DFT results

According to AK13, monoclinic Sn5S3Te2 (C2/m) (using the Pb5S3Te2 cell parameters) has a computed direct gap Eg,dir of 0.846 eV.
At the HSE06 level, Mo2Ru (P-3m1) shows a volume of 14.8 Å3/atom.
At the PBEsol level, Rh2O3(II)-type gallium oxide ((010) biaxial strain, ε = +1%) shows a frequency of the lowest Γ-point optical mode (negative values denote imaginary frequencies) of 132.6 1/cm.
At the r2SCAN+SOC level, PbHg3ZnTe5 (R3m) shows a volume of 36.0 Å3/atom.